{"formula": "HfSn4Se10", "sg": "P-3m1", "case": "-4.5% uniaxial strain along [1-100], other dimensions held", "xc": "HSE06+D3", "mean nearest-neighbour distance [Å]": 2.640, "shortest Hf–X distance (X in the first shell) [Å]": 2.633, "maximum first-shell Hf–neighbour separation r_max [Å]": 2.665}
{"formula": "RuNi4Al5", "sg": "P4/mmm", "case": "+1.5% uniaxial strain along [001], other dimensions held", "xc": "r2SCAN", "mean nearest-neighbour distance [Å]": 2.511, "shortest Ni–X distance (X in the first shell) [Å]": 2.498, "maximum first-shell Ni–neighbour separation r_max [Å]": 2.931}
{"formula": "In2GeF6", "sg": "C2/m, No. 12", "case": "at the lattice parameters of In2TiF6", "xc": "PBEsol", "mean nearest-neighbour distance [Å]": 1.975, "average Ge-site bond length (6 nearest neighbors) [Å]": 1.830}
{"formula": "V5Pd", "sg": "P4/mmm, No. 123", "case": "+1.6% biaxial strain in (001), no Poisson relaxation", "xc": "r2SCAN", "mean nearest-neighbour distance [Å]": 2.591, "shortest V–X distance (X in the first shell) [Å]": 2.550, "maximum first-shell V–neighbour separation r_max [Å]": 3.049}